First-principles data

| crystal | space group | method | volume [Å³/atom] |
|---|---|---|---|
| LiCdAl3As4 | P-43m | r2SCAN | 22.2 |